DFT results

When Ge7Ir3 [Im-3m, #229] (T = 600 K) is calculated with r2SCAN meta-GGA, the ω at 50% κ_ph accumulation is 54 cm⁻¹ and the ω at 90% κ_ph accumulation is 120 cm⁻¹.

When SScSe [C2/m, #12] (T = 300 K) is calculated with r2SCAN meta-GGA, the ω at 50% κ_ph accumulation is 60 cm⁻¹ and the ω at 90% κ_ph accumulation is 165 cm⁻¹.

We ran r2SCAN meta-GGA on AgCoCr4Se8 [F-43m, #216] (T = 600 K) and found that its ω at 50% κ_ph accumulation is 32 cm⁻¹ and its ω at 90% κ_ph accumulation is 100 cm⁻¹.

We ran r2SCAN+U on Cr2Ga4O9 [P-3c1, #165] (T = 300 K) and found that its ω at 50% κ_ph accumulation is 87 cm⁻¹ and its ω at 90% κ_ph accumulation is 178 cm⁻¹.

When Zr3N4 [R-3m] (at 300 K) is calculated with r2SCAN meta-GGA, the ω at 50% κ_ph accumulation is 104 cm⁻¹ and the ω at 90% κ_ph accumulation is 366 cm⁻¹.

We ran r2SCAN meta-GGA on nordenskiöldine (B2CaO6Sn) (T = 600 K) and found that its ω at 50% κ_ph accumulation is 83 cm⁻¹ and its ω at 90% κ_ph accumulation is 206 cm⁻¹.

When CoO12Ru2Sr6 [C2/m, #12] (T = 300 K) is calculated with r2SCAN+U, the ω at 50% κ_ph accumulation is 55 cm⁻¹ and the ω at 90% κ_ph accumulation is 228 cm⁻¹.

We ran r2SCAN meta-GGA on Y2GeO5 [Pnma] (at 300 K) and found that its ω at 50% κ_ph accumulation is 58 cm⁻¹ and its ω at 90% κ_ph accumulation is 162 cm⁻¹.